DFT results

## AcOI [P4/nmm]
r²SCAN with spin–orbit coupling results
valence spin splitting: 0.00 meV
valence spin splitting coefficient α: 0.00 eV Å
conduction spin splitting: 0.00 meV
conduction spin splitting coefficient α: 0.00 eV Å

## tetragonal BaAu4Bi2 [I4/mmm]
DFT-HSE06 results
computed band gap with spin-orbit coupling: 0.00 eV